Calculated properties

crystal  symmetry  system  functional  distance between Ni and its nearest neighbor O in the -1 charge state [Å]  displacement of Ni from the lattice site in charge state -1 [Å]  distance between Ni and its nearest neighbor O in the -2 charge state [Å]  displacement of Ni from the lattice site in charge state -2 [Å]  distance between Ni and its nearest neighbor O in the -4 charge state [Å]  displacement of Ni from the lattice site in charge state -4 [Å]
hafnium(IV) oxide  P4$_2$/nmc  Ni$_\text{Hf}$ defect  DD-RSH-CAM  1.90  0.00  2.04  0.24  1.97  1.07